When TlThCl₅ [No. 71] is calculated with r2SCAN+rVV10 shifted to the HSE06 gap, the refractive index along the a axis at 589 nm is 1.71, the refractive index along the b axis at 589 nm is 1.72 and the refractive index along the c axis at 589 nm is 1.76.
When Cs2RbTlF4 [P2/m] is calculated with r2SCAN, the average volume per atom is 24 A^3/atom.